Simulation summary

r2SCAN+rVV10 predicts that a neutral O vacancy in MnPd2O6 (space group P-31m) (27-atom cell, from the pure elements) has a formation energy of 2.20 eV. r2SCAN+D3(BJ)-ATM predicts that a neutral N vacancy (next to 3 Ti, 2 V and 1 Zr) in ZrTi4VN6 (space group P1) (36-atom cell, from the pure elements) (remark: doubtful: it includes the strain energy of another functional's geometry) has a formation energy of 2.82 eV. HSE06 gives a neutral S-site vacancy (site 1 of 3) in a sheet of FeNb₂S₆ (27-atom supercell, referenced to the pure elements) (remark: doubtful: it includes the strain energy of another functional's geometry) a formation energy of 2.18 eV. vdW-DF-cx gives a neutral As-site vacancy (next to 2 Al and 2 In) in In₃Ga₂Al₂As₇ (space group I4̄m2) (28-atom supercell, referenced to the pure elements) (remark: doubtful: it includes the strain energy of another functional's geometry) a formation energy of 2.59 eV. PBEsol predicts that a neutral O-site vacancy (site 3 of 4) in MgAl₄O₇ (space group C2/c) (48-atom supercell, referenced to the pure elements) has a formation energy of 6.32 eV. mBEEF gives a neutral Sc-site vacancy in MgSc₂Hf (space group P4/mmm) (48-atom supercell, referenced to the pure elements) (remark: doubtful: it includes the strain energy of another functional's geometry) a formation energy of 1.98 eV. HSE06 predicts that a neutral K-site vacancy (site 1 of 2) in K₃In₂Br₅ (space group I4/mmm) (30-atom supercell, referenced to the pure elements) (remark: doubtful: it includes the strain energy of another functional's geometry) has a formation energy of 3.47 eV. rev-vdW-DF2 gives a neutral Zr-site vacancy (next to 4 C and 2 N) in HfZr₃CN₃ (space group P4mm) (32-atom supercell, referenced to the pure elements) (remark: doubtful: it includes the strain energy of another functional's geometry) a formation energy of 5.85 eV. r2SCAN gives a neutral As vacancy in Al6P4AsSb (space group Pm) (48-atom cell, from the pure elements) a formation energy of 4.38 eV. HSE06 gives the neutral Sb self-interstitial in In₄PAs₂Sb (space group P4̄m2) (32-atom supercell, referenced to the pure elements) (remark: doubtful: it includes the strain energy of another functional's geometry) a formation energy of 3.30 eV. PBEsol predicts that neutral Al on the Zr site in Zr₂NiAl₈ (space group P4/mmm) (33-atom supercell, referenced to the pure elements) has a formation energy of 2.19 eV. LDA gives a neutral Se interstitial in Y5SiSe5 (space group P-1) (33-atom cell, from the pure elements) (remark: doubtful: it includes the strain energy of another functional's geometry) a formation energy of 0.18 eV. PBEsol gives a neutral interstitial Cu atom in vacancy-ordered double perovskite K₂TiCl₆ (36-atom supercell, referenced to the pure elements) a formation energy of 1.14 eV. PBEsol predicts that neutral Rh on the Ti site in Mg₃TiRh₄ (space group R3̄m) (32-atom supercell, referenced to the pure elements) has a formation energy of 3.06 eV. r2SCAN+D3(BJ) gives a neutral Y vacancy in Y2Ir3PtSi4 (space group P-4m2) (30-atom cell, from the pure elements) a formation energy of 4.94 eV. PBEsol predicts that a neutral Pd-site vacancy in K₂PdO₂ (space group Cmc2₁) (30-atom supercell, referenced to the pure elements) has a formation energy of 2.03 eV. r2SCAN+D3(BJ) predicts that a neutral O-site vacancy (3-fold site) in BaVS₂O₈ (space group R3̄) (36-atom supercell, referenced to the pure elements) has a formation energy of 3.21 eV. PET-OMat-S (machine-learned potential) predicts that a neutral Cs-site vacancy in Cs₂Pb₂STe₂ (space group C2/m) (28-atom supercell, referenced to the pure elements) has a formation energy of 2.02 eV. AM05 predicts that a neutral Li-site vacancy in K₂Li₂SSe (space group P4mm) (24-atom supercell, referenced to the pure elements) (remark: doubtful: it includes the strain energy of another functional's geometry) has a formation energy of 3.01 eV. r2SCAN predicts that a neutral Hg-site vacancy (next to 4 S) in Cd₃Hg₂S₄Te (space group Imm2) (30-atom supercell, referenced to the pure elements) has a formation energy of 2.73 eV. rev-vdW-DF2 predicts that neutral Al on the Pd site (next to 1 Al, 6 Pd and 7 Sc) in Sc₂Pd₃Al (space group P3̄m1) (48-atom supercell, referenced to the pure elements) (remark: doubtful: it includes the strain energy of another functional's geometry) has a formation energy of 0.89 eV. HSE06 gives a neutral Ca interstitial in CaLaPt4Sn2 (space group P-6m2) (32-atom cell, from the pure elements) (remark: doubtful: it includes the strain energy of another functional's geometry) a formation energy of 0.59 eV. HSE06 predicts that the neutral O self-interstitial in Ba₃Bi₄O₁₂ (space group Im3̄) (38-atom supercell, referenced to the pure elements) (remark: doubtful: it includes the strain energy of another functional's geometry) has a formation energy of 1.76 eV. BLYP predicts that a neutral N vacancy (next to 2 Ru) in La2RuN3 (space group Immm) (30-atom cell, from the pure elements) (remark: doubtful: it includes the strain energy of another functional's geometry) has a formation energy of 1.79 eV. r2SCAN+SOC predicts that neutral Au on the Zn site in Au₄AgZn₂Al (space group R3̄m) (32-atom supercell, referenced to the pure elements) (remark: doubtful: it includes the strain energy of another functional's geometry) has a formation energy of 0.40 eV. optB88-vdW gives a neutral Te vacancy (next to 3 Ba, 2 Ca and 1 Sn) in Ba2CaSnTe4 (space group P2/m) (32-atom cell, from the pure elements) (remark: doubtful: it includes the strain energy of another functional's geometry) a formation energy of 3.66 eV. PBEsol gives a neutral Zn vacancy (6-fold site) in CdZnSiO4 (space group Cm) (28-atom cell, from the pure elements) a formation energy of 4.83 eV. SCAN+rVV10 predicts that a neutral Ag-site vacancy (site 2 of 2) in AgH₂SO₅ (space group P1̄) (36-atom supercell, referenced to the pure elements) (remark: doubtful: it includes the strain energy of another functional's geometry) has a formation energy of 1.93 eV. r2SCAN+D4 predicts that a neutral Al-on-Sb antisite (site 2 of 3) in Ga6AlAsSb6 (space group Imm2) (28-atom cell, from the pure elements) (remark: doubtful: it includes the strain energy of another functional's geometry) has a formation energy of 1.75 eV. PET-OMat-S (machine-learned potential) predicts that a neutral Ge-site vacancy (next to 3 Si and 1 Sn) in ordered Sn₀.₂Ge₀.₆Si₀.₂ (space group Cm) (30-atom supercell, referenced to the pure elements) has a formation energy of 1.21 eV. PET-OMat-S (machine-learned potential) predicts that neutral Al on the Sc site in Sc₂AuAl₃ (space group R3̄m) (24-atom supercell, referenced to the pure elements) has a formation energy of 1.54 eV. r2SCAN gives a neutral S-site vacancy (next to 4 Cd) in MgCd₄S₂Se₃ (space group Cm) (30-atom supercell, referenced to the pure elements) a formation energy of 3.10 eV.